Simulation summary

With HISS, we obtain for the (1 0 0) surface plane of V5Pd (C2/m, #12) (13.3 Å film) a work function of 3.90 eV.

Calculations on a neutral Br vacancy (site 1 of 3) in ZrIBr2 (Amm2, #38) (32-atom cell) with r²SCAN+D3(BJ) yield a mean outward shift of the defect site's first shell of neighbours of 0.245 Å and a largest shift of a host atom of 0.248 Å.

Calculations on Mg3TiRh4 (R-3m, #166) with PET-OMAD-S (machine-learned potential) yield a volume of 14.4 Å³ per atom.

Calculations on a neutral Al vacancy in Ca2PtAl3 (P63/mmc, #194) (36-atom cell, from the pure elements) with r²SCAN+SOC (remark: doubtful: it includes the strain energy of another functional's geometry) yield a defect formation energy of 1.75 eV.